compound	case	method	remark	result
gas-phase dissociative electron attachment e⁻ + Nb(NtBu)F2 → NbF2⁻ + NtBu	-	ωB97M-V//ωB97X-D3(BJ)	not checked against measurements	thermodynamic threshold energy at 0 K 3.97 eV
Cu-doped Ir Σ5 (210)[001] symmetric tilt grain boundary (fcc)	one segregated atom for every 0.83 nm² of boundary	r2SCAN	only its sign was checked against measurements; the fracture surfaces are metastable	solute-induced change in the work of separation per solute atom in the Rice-Wang model, lowest-energy site on either fracture surface (negative = embrittling) -1.09 eV; solute-induced change in work of separation, with the solute at its most stable site on either fracture surface -0.21 J/m^2
fcc Rh bicrystal with an asymmetric 52.2° Σ75 boundary (3 4̄ 0)∥(2 1̄1 10) and interstitial C at the boundary	rank 3 among 141 sites, lowest MLIP energy first, solute density 0.92 nm⁻²	PBEsol	not checked against measurements	E_seg relative to the most stable site in bulk Rh (negative if bound) -0.79 eV
gaseous SiBrI	name: bromoiodosilylene	PBE0-D3(BJ)//ωB97X-D3(BJ)	not checked against measurements	VEA 1.45 eV; electron affinity E(optimized neutral) − E(optimized anion) 1.72 eV; anion VDE 1.85 eV
clean TiN(100)	reaction Ru(dmbd)(CO)3 → Ru(dmbd)(CO)2* + CO* (Ru(dmbd)(CO)3 = tricarbonyl(2,3-dimethylbutadiene)ruthenium) at a full inhibitor layer of trimethoxy(propyl)silane (bound by Si(nPr)(OMe)3 → SiC5H13O2* + CH3O*; 1.7 per nm²), lateral cell area: 1.78 nm²	rev-vdW-DF2//r²SCAN+rVV10	not checked against measurements	reaction energy from the separated reactants to the adsorbed products 0.40 eV
face-centered cubic gold	manganese-vacancy complex (V_{Au}–Mn_{Au}), ground-state configuration along the migration path	RPBE	a rival form or path lies close; the same calculation in PBEsol missed its lab check	lowest principal value of the force dipole tensor (positive when it dilates the crystal) -7.6 eV; second-largest principal component of the elastic dipole tensor (positive if the defect expands the lattice) -7.4 eV; largest eigenvalue of the defect force-dipole tensor (positive when the defect expands the lattice) -7.4 eV
a-InGaZnO₄	O atom (bonded to 3 In and 1 Ga; 3.65 Å from the defect) at an O vacancy holding one H (charge +1; as H on metal; the missing O was bonded to 2 In and 2 Zn; nearest metals In at 2.0 Å, Zn at 2.2 Å, Zn at 2.2 Å, In at 2.6 Å and Zn at 3.2 Å)	HSE06 on r²SCAN geometries	such values missed their lab check; a learned potential made the glass	¹⁷O NMR quadrupolar coupling parameter C_Q -4.46 MHz
organosilicate glass (SiCOH) with CH3/Si = 2/3 (Si₂₇C₁₈O₄₅H₅₄ model)	reaction Si-CH3 + HCl → Si-Cl + CH4 of one molecule with one Si-CH3 bond, site selected as typical, Si–C distance 1.84 Å, first shell of 3 O and 1 C for the attacked Si, 3 H and 1 Si for the leaving C, Si–C–neighbor angles 111°, 111°, 111°	r²SCAN+rVV10	this method missed its lab check on reaction energies; the glass is a bond-switching model	ΔrG at 25 °C and gas partial pressures of 1 bar each, with the by-product released as a gas -0.98 eV; ΔrG at 400 °C and gas partial pressures of 1 bar each, with the by-product released as a gas -0.94 eV; ΔrG at 900 °C and gas partial pressures of 1 bar each, with the by-product released as a gas -0.86 eV